{"formula": "Zr3O", "sg": "R32", "case": "at 300 K", "xc": "r2SCAN meta-GGA", "remark": "metallic, and in good metals electrons carry most of the heat; the lattice part leaves out scattering by electrons, so may be too high", "κ_e (Wiedemann–Franz, 300 K) [W/mK]": 7.2, "lattice thermal conductivity along the a axis [W/mK]": 10, "κ_L,b [W/mK]": 10, "lattice part of the thermal conductivity along c [W/mK]": 12}
{"formula": "1T-silicon ditelluride", "sg": "P-3m1", "case": "300 K", "xc": "r²SCAN+rVV10", "remark": "metallic, and in good metals electrons carry most of the heat; the lattice part leaves out scattering by electrons, so may be too high", "κ_e at 300 K (Wiedemann–Franz, PBEsol+SOC) [W/mK]": 11, "lattice thermal conductivity along the a axis [W/mK]": 8.7, "κ_L,b [W/mK]": 8.7, "lattice part of the thermal conductivity along c [W/mK]": 1.6}
{"formula": "scandium monogermanide (ScGe)", "sg": "Cmcm", "case": "300 K", "xc": "r2SCAN meta-GGA", "remark": "metallic, and in good metals electrons carry most of the heat; the lattice part leaves out scattering by electrons, so may be too high", "κ_e (Wiedemann–Franz, 300 K) [W/mK]": 34, "lattice thermal conductivity along the a axis [W/mK]": 19, "κ_L,b [W/mK]": 12, "lattice part of the thermal conductivity along c [W/mK]": 20}
{"formula": "Y5Ge3", "sg": "P63/mcm", "case": "300 K", "xc": "r2SCAN meta-GGA", "remark": "metallic, and in good metals electrons carry most of the heat; the lattice part leaves out scattering by electrons, so may be too high", "κ_e (Wiedemann–Franz, 300 K) [W/mK]": 5.9, "lattice thermal conductivity along the a axis [W/mK]": 3.9, "κ_L,b [W/mK]": 3.9, "lattice part of the thermal conductivity along c [W/mK]": 3.6}